Calculated properties

Formula; Functional; Largest Stoner product
MnP-type VS; linear response in LDA; 0.76